Formula  Space group  Functional  Result
AsCl2GaH2  #59  the Bethe-Salpeter equation (on r2SCAN's bands)  binding energy of the lowest singlet exciton by the Bethe-Salpeter equation 0.768 eV; height of the first bright exciton above the lowest singlet 4 meV; total oscillator strength of the first bright exciton 5.05 per nm³; best-polarised oscillator strength of the first bright exciton 15.2 per nm³; height of the lowest singlet exciton above the lowest triplet 200.1 meV
Nb3Te4  #176  r2SCAN+rVV10  highest plasma frequency of any direction 2.70 eV; difference between the highest and the lowest plasma frequency 2.19 eV